Calculated properties

Sn2YGe in P4/mmm was studied in r2SCAN, where its nearest-neighbour Sn–Sn distance equals 3.14 Å and its distance between the nearest yttrium and germanium atoms equals 3.14 Å.
PdCoNi4Se8 in F-43m was studied in r2SCAN, where its distance between the nearest cobalt and selenium atoms equals 2.34 Å, its distance between the nearest nickel and selenium atoms equals 2.39 Å and its distance between the nearest palladium and selenium atoms equals 2.43 Å.
Within r2SCAN+U, Ba2SmUO6 in I4/m is found to have a distance between the nearest uranium and oxygen atoms of 2.16 Å, a distance between the nearest samarium and oxygen atoms of 2.31 Å and a distance between the nearest barium and oxygen atoms of 2.79 Å.
Within r2SCAN, Zn7Ni5Ca in Imm2 is found to have a distance between the nearest nickel and zinc atoms of 2.43 Å, a nearest-neighbour Ni–Ni distance of 2.46 Å and a distance between the nearest calcium and zinc atoms of 2.80 Å.
Cu2Pd5Nb in I4/mmm was studied in r2SCAN, where its distance between the nearest palladium and copper atoms equals 2.61 Å, its distance between the nearest niobium and palladium atoms equals 2.75 Å and its nearest-neighbour Pd–Pd distance equals 2.75 Å.
Within r2SCAN+rVV10, AcNaK2Cl6 in P21/c is found to have a distance between the nearest sodium and chlorine atoms of 2.77 Å, a distance between the nearest actinium and chlorine atoms of 2.87 Å and a distance between the nearest potassium and chlorine atoms of 3.11 Å.
Zn6Mg6Ca in Immm was studied in r2SCAN, where its nearest-neighbour Zn–Zn distance equals 2.68 Å, its distance between the nearest magnesium and zinc atoms equals 2.79 Å, its nearest-neighbour Mg–Mg distance equals 2.86 Å and its distance between the nearest calcium and magnesium atoms equals 3.25 Å.
Within r2SCAN, Rh5Ru in Cmmm is found to have a distance between the nearest ruthenium and rhodium atoms of 2.65 Å and a nearest-neighbour Rh–Rh distance of 2.66 Å.
Within r2SCAN+rVV10, Tl2TeI8 in C2/m is found to have a nearest-neighbour I–I distance of 2.85 Å, a distance between the nearest tellurium and iodine atoms of 2.96 Å and a distance between the nearest thallium and iodine atoms of 3.07 Å.
W2Ca2N5 in C2/m was studied in r2SCAN, where its distance between the nearest tungsten and nitrogen atoms equals 1.77 Å and its distance between the nearest calcium and nitrogen atoms equals 2.32 Å.
TlPHS3 in C2/m was studied in r2SCAN, where its distance between the nearest hydrogen and sulfur atoms equals 1.64 Å, its distance between the nearest phosphorus and sulfur atoms equals 1.98 Å and its distance between the nearest thallium and sulfur atoms equals 3.28 Å.
Within r2SCAN+U, WNbCaO6 in Pc is found to have a distance between the nearest niobium and oxygen atoms of 1.89 Å, a distance between the nearest tungsten and oxygen atoms of 1.89 Å and a distance between the nearest calcium and oxygen atoms of 2.25 Å.